When In4Ga4P5As3 (Cm, no. 8) (+1.6% uniaxial strain along [010]) is calculated with MS2, the calculated band gap Eg is 0.61 eV.